Simulation summary

Within HSE06, CuGeSbTe (R3m) (in the CuGeAsTe lattice) is found to have a density of states within about 0.2 eV of the Fermi level of 0.085 states/eV per atom.
TaNbWCu3 (Pm) was studied in HSE06, where its density of states within about 0.2 eV of the Fermi level equals 0.599 states/eV per atom.
Heusler Co2MnGa (Fm-3m) (-1% biaxial strain in the (111) plane) was studied in r2SCAN, where its density of states within about 0.2 eV of the Fermi level equals 0.625 states/eV per atom, its mean Fermi velocity equals 2.286 10⁵ m/s, its spin polarisation near the Fermi level equals 23.51 %, its largest spin moment on one atom equals 2.963 μB, its energy relative to the unstrained cell equals 3.120 meV/atom and its mean in-plane stress, positive in tension equals -4.736 GPa. In the lab, unstrained Co2MnGa (L21, Fm-3m) shows an ordered moment of 3 μB (for Mn).
CaMn2Si2N (I4/mmm) was studied in HSE06 (remark: not the ground state), where its density of states within about 0.2 eV of the Fermi level equals 0.415 states/eV per atom, its spin polarisation near the Fermi level equals -53.69 % and its largest spin moment on one atom equals 3.515 μB.
ScAgPtZn intermetallic (F-43m) was studied in LDA, where its density of states within about 0.2 eV of the Fermi level equals 0.479 states/eV per atom and its mean Fermi velocity equals 6.559 10⁵ m/s.
W3Si4 (tungsten silicide) (I4/mmm) was studied in rVV10, where its density of states within about 0.2 eV of the Fermi level equals 0.176 states/eV per atom.
Within HISS, SrScZn2Ga2 intermetallic (P-3m1) is found to have a density of states within about 0.2 eV of the Fermi level of 0.315 states/eV per atom.
MoCuAl2 intermetallic (P4/mmm) was studied in WC, where its density of states within about 0.2 eV of the Fermi level equals 0.590 states/eV per atom, its mean Fermi velocity equals 3.451 10⁵ m/s, its spin polarisation near the Fermi level equals 8.10 % and its largest spin moment on one atom equals 0.288 μB.
Ni3InSn2 (P6/mmm) (+3% biaxial strain in the (0001) plane, other dimensions held) was studied in LDA, where its density of states within about 0.2 eV of the Fermi level equals 0.393 states/eV per atom.
Ba2CuZn (R3m) (at 1.5 GPa) was studied in rev-vdW-DF2, where its density of states within about 0.2 eV of the Fermi level equals 0.868 states/eV per atom and its mean Fermi velocity equals 3.787 10⁵ m/s.
TiPtNi2 intermetallic (Cmcm) was studied in LDA, where its density of states within about 0.2 eV of the Fermi level equals 0.292 states/eV per atom.
Nb2GaC (R3m) was studied in r2SCAN, where its density of states within about 0.2 eV of the Fermi level equals 0.379 states/eV per atom, its mean Fermi velocity equals 4.983 10⁵ m/s, its Drude plasma energy (mean over directions) equals 4.712 eV, its Drude plasma energy (in the basal plane) equals 5.507 eV, its Drude plasma energy (along c) equals 2.437 eV and its resistivity times mean free path, ρλ (mean over directions) equals 13.02 10⁻¹⁶ Ω m².